The reaction O-H* + MoO2Cl2 → O-MoO2Cl* + HCl at a full inhibitor layer of CF3COOH (bound by CF3COOH + OH* → C2O2F3* + H2O; 3.6 per nm²) on amorphous Al2O3 surface with an OH density of 7.2 nm⁻² (1.11 nm² cell, gas at 10 Pa) was studied in transition-state theory on rev-vdW-DF2//r2SCAN+rVV10 (remark: not checked against measurements; an unconfirmed saddle; one patch of a glass that a learned potential made; other bonds change too; the slab has a lower form; with estimated vibrations), where its log10(k_rev/s⁻¹) at 400 °C equals 6.7. The reaction [CH3S]* + Mo(CO)6 → [CH3S]Mo(CO)5* + CO at a full inhibitor layer of methanethiol (bound by MeSH → CH3S* + ½ H2; 8.1 per nm²) on clean (110) surface of tungsten (1.48 nm² cell, gas at 10 Pa) was studied in transition-state theory on rev-vdW-DF2//r2SCAN+rVV10 (remark: not checked against measurements; a higher saddle may lie on the way; a product has no bond to the surface, and might desorb; from a constrained structure, not a true saddle; with estimated vibrations), where its log10(k_rev/s⁻¹) at 250 °C equals -0.9. Within transition-state theory on optB88-vdW//r2SCAN+rVV10, the reaction MoCl5 → MoCl4* + Cl* at a full inhibitor layer of bis(dimethylamino)dimethylsilane (bound by SiMe2(NMe2)2 → SiC6H17N2* + ½ H2; 1.9 per nm²) on bare Ru(0001) (1.57 nm² cell, gas at 10 Pa) (remark: not checked against measurements; an unconfirmed saddle; the inhibitors move aside, over an unknown barrier; with estimated vibrations) is found to have a log10(k_rev/s⁻¹) at 400 °C of 11.8 and a log10 of the reactive sticking probability at 400 °C of 0.0. The reaction RuEt(CO)2* + H2 → RuH(CO)2* + C2H6 on methylated amorphous SiO2 (a model of SiOCH), with 2.8 Si-CH3 and 1.4 OH per nm², carrying the product of O-H* + RuCpEt(CO)2 → O-RuEt(CO)2* + CpH (1.45 nm² cell, gas at 10 Pa) was studied in transition-state theory on rev-vdW-DF2//r2SCAN+rVV10 (remark: not checked against measurements; one patch of a glass that a learned potential made; the slab may have a lower form), where its log10(k_rev/s⁻¹) at 250 °C equals 4.6 and its log10 of the reactive sticking probability at 250 °C equals -4.8. The reaction [C4H9S]* + MoO2Br2 → Br* + [C4H9S]MoO2Br* at a full inhibitor layer of butanethiol (bound by BuSH → C4H9S* + ½ H2; 5.6 per nm²), less one molecule per cell, on clean (100) surface of TiN (1.78 nm² cell, gas at 10 Pa) was studied in transition-state theory on optB88-vdW//r2SCAN+rVV10 (remark: not checked against measurements; a higher saddle may lie on the way; from a constrained structure, not a true saddle; in the adsorbed product the ligand only bridges to the surface; other bonds change too; the reference layer relaxed to a lower form; the top may be a constrained point on the way into the layer; with estimated vibrations), where its log10(k_rev/s⁻¹) at 400 °C equals -0.7. Within transition-state theory on optB88-vdW//r2SCAN+rVV10, the reaction O-H* + MoF6 → O-MoF5* + HF (with that O pulled off the surface) on amorphous HfO2 surface with an OH density of 6.7 nm⁻² (1.19 nm² cell, gas at 10 Pa) (remark: r2SCAN+rVV10 missed its lab check on sticking probabilities; a higher saddle may lie on the way; a lower path may exist; one patch of a glass that a learned potential made; other bonds change too; with estimated vibrations) is found to have a log10(k_rev/s⁻¹) at 250 °C of 7.5 and a log10 of the reactive sticking probability at 250 °C of 0.0.